We ran SCAN on ordered Na0.5Li0.5TaO3 in R3 (remark: doubtful: it includes the strain energy of another functional's geometry) and found that its E_mix (ref. LiTaO3 and NaTaO3, both R3c) is 17.4 meV atom⁻¹.